DFT results

formula & symmetry & system & functional & remark & E$_{vac}$ − E$_{VBM}$ [eV] & measured \\
\hline
NiAs-type BaO (11$\bar{2}$0) surface & P6$_{3}$/mmc & thickness t = 15.0 Å & SCAN+rVV10 & - & 2.22 & BaO (Fm-3m): ionisation energy = 5 eV (photoemission threshold) \\
AgCl & P42/mnm & (100) surface, 10.6 Å film & PBEsol+D3(BJ) & - & 6.08 & AgCl (Fm-3m): ionisation energy = 7.55 eV (UPS) \\
Be2HgZn3S6 & C2 & (100) surface, 16.7 Å film & HSE06 & - & 6.60 & - \\
LaBaNO (11$\bar{2}$0) surface & R3m & thickness t = 9.4 Å & HISS & - & 2.80 & - \\
AuAgCs$_{2}$Cl$_{6}$ (100) surface & I4/mmm & thickness t = 10.8 Å & PBEsol & - & 6.19 & - \\
Ta2WMoO11 & R3m & sheet, 1 layer & HISS & doubtful & 10.79 & - \\
Ti$_{3}$Pb$_{2}$O$_{8}$ (110) surface & C2/m & thickness t = 10.6 Å & HSE06 & - & 6.20 & - \\
VZnO$_{3}$ (001) surface & P$\bar{1}$ & thickness t = 15.0 Å & MS1 & - & 5.36 & - \\
ZrSSe & P2/m & sheet, 2 layers & HISS & - & 6.81 & - \\
Zn$_{5}$S$_{2}$SeTe$_{2}$ (11$\bar{2}$0) surface & R3m & thickness t = 8.1 Å & r2SCAN & - & 5.75 & - \\
Hg4ZnS5 & I-4m2 & (100) surface, 6.1 Å film & r2SCAN & - & 5.69 & - \\
RbHS & R3m & (11-20) surface, 12.9 Å film & r²SCAN+D3(BJ) & - & 4.82 & - \\
LaNbO4 & P2/c & (010) surface, 11.3 Å film & PBEsol & - & 6.79 & - \\
2H-AlCuO$_{2}$ (10$\bar{1}$0) surface & - & thickness t = 4.9 Å & PBEsol & - & 4.89 & - \\
ZnBeTe$_{2}$ (110) surface & I$\bar{4}$2d & thickness t = 10.3 Å & PBEsol & - & 5.23 & - \\
In2SSe2 & - & Te substituting for Se (site 1 of 2) in a sheet, 1 in 8 & r2SCAN & - & 6.07 & - \\
Ag$_{2}$MgGeO$_{4}$ (100) surface & I$\bar{4}$ & thickness t = 10.0 Å & HSE06 & - & 6.99 & - \\
Si & P21/m & (010) surface, 11.5 Å film, hydrogen-capped & HISS & - & 5.39 & - \\
PoGa$_{2}$Se$_{4}$ (101) surface & I4/m & thickness t = 9.7 Å & LDA & - & 5.56 & - \\
Li$_{3}$BrI$_{2}$ (100) surface & Imm2 & thickness t = 10.9 Å & PBEsol & - & 6.60 & - \\
CdSn2Te3 & I4/mmm & (100) surface, 8.8 Å film & HSE06 & doubtful: this k-mesh is coarse for a metal & 4.78 & - \\
Al$_{4}$P$_{2}$AsSb (11$\bar{2}$0) surface & P3m1 & thickness t = 10.0 Å & r²SCAN+rVV10 & - & 5.20 & - \\
Ga$_{3}$In$_{2}$P$_{4}$As (010) surface & Cm & thickness t = 8.0 Å & HISS+SOC & - & 5.90 & - \\
InGeS3 & - & neutral Ge-on-S antisite (site 3 of 3) in a sheet, 30-atom cell & LDA & doubtful & 5.33 & - \\